First-principles data

r²SCAN + SOC gives electron transport in orthorhombic Ge₂SiS₆ [Ibam] a Seebeck coefficient at 600 K and a carrier concentration of 1e+18 cm⁻³ of -655 μV/K, a Seebeck coefficient at 600 K and a carrier concentration of 1e+19 cm⁻³ of -457 μV/K, a Seebeck coefficient at 600 K and a carrier concentration of 1e+20 cm⁻³ of -261 μV/K and a Seebeck coefficient at 600 K and a carrier concentration of 1e+21 cm⁻³ of -90 μV/K.